Calculated properties

Formula & Case & Method & Remark & Result \\
\hline
potassium–silver neutral-atom pair in isolation & lowest electronic state found, head-on collision, by centre-of-mass energy & scalar-relativistic MP2 & not checked against measurements & turning-point distance for a collision energy of 1 eV 2.029 Å; turning-point distance for a collision energy of 3 eV 1.864 Å; turning-point distance for a collision energy of 10 eV 1.604 Å; turning-point distance for a collision energy of 30 eV 1.343 Å; turning-point distance for a collision energy of 100 eV 1.051 Å; turning-point distance for a collision energy of 300 eV 0.813 Å \\
amorphous Ga2O3 & O atom (of a hydroxyl; neighbours Ga at 1.84 Å (which has 4 O), Ga at 1.87 Å (5 O); H at 1.006 Å; 1.01 Å from the defect) at interstitial H (charge +1; as a hydroxyl; nearest metals Ga at 2.3 Å, Ga at 2.4 Å, Ga at 2.4 Å, Ga at 2.8 Å and Ga at 3.0 Å) & r²SCAN with a full core hole & such values missed their lab check; a learned potential made the glass & O K-edge absorption onset shift relative to the same atom without the defect 2.36 eV; shift of the intensity-weighted mean energy of the O K-edge absorption vs. the same atom with the defect absent 1.26 eV \\
clean (10-10) surface of wurtzite ZnO & N atom (in C9H24HfN3; bonded to 2 C and Hf, and to Zn of the surface; one of 2 alike) of the adsorbed product of the step Hf(NEtMe)4 → Hf(NEtMe)3* + NEtMe*, coverage 0.75 per nm² & PBEsol ΔSCF on r²SCAN+rVV10 geometries & not checked against measurements; the product may have lower forms & N 1s CLS (reference: N bound to 2 C and 1 Hf in gas-phase TEMAHf) 0.67 eV \\
adsorbate-free Cu(111) & C atom (in C5H5; bonded to H and 2 C, and to Cu of the surface; one of 4 alike) of reacted MgCp2 (split into C5H5Mg (on Cu) and C5H5 (on Cu)), coverage 1.14 per nm² & RPBE ΔSCF on r²SCAN+rVV10 geometries & its lab check passed, but had no case like this; other products may be lower & carbon 1s electron binding energy below the Fermi level after calibration against a single experimental peak 284.09 eV \\